Calculated properties

According to HSE06 hybrid DFT, the calcium hafnium ruthenium oxide Ca₂HfRuO₆ [P2₁/c, monoclinic] has a computed band gap Eg of 1.43 eV.
At the r2SCAN meta-GGA level, Sr2InTiS5 [Cmc21] shows a computed band gap Eg of 0.76 eV.
At the HSE06 hybrid DFT level, Li2Tl2NpTe4 [C2/m] shows a computed band gap Eg of 1.30 eV.
At the HSE06 hybrid DFT level, the barium yttrium gold selenide BaYAuSe₃ [P2₁/m, monoclinic] shows a computed band gap Eg of 1.21 eV.
At the HSE06 hybrid DFT level, the cesium vanadium molybdenum fluoride CsVMoF₆ [Imma, orthorhombic] shows a computed band gap Eg of 2.05 eV.
At the HSE06 hybrid DFT level, the sodium lanthanum actinium telluride Na₃LaAc₂Te₆ [C2/m, monoclinic] shows a computed band gap Eg of 2.16 eV.
According to r2SCAN meta-GGA, the La-Mg-Zn compound La₂Mg₂Zn₁₅ [R3̄m, rhombohedral] has a computed band gap Eg of 0.00 eV.
According to r2SCAN meta-GGA, the lithium beryllium oxide Li₆BeO₄ [P6₃mc, hexagonal] has a computed band gap Eg of 5.78 eV.